Compound  Space group  Case  Method  Result
WTeO₆  Imma  element: O  r²SCAN+U  E_f(V_O) at the surface -1.21 eV
ScNiAs (scandium nickel arsenide)  P6̄2m  -  r2SCAN  crystal density 6.51 g cm⁻³; energy relative to competing phases 39 meV/atom; atomization energy per atom 4.90 eV per atom; density of states at the Fermi energy 0.27 per eV per atom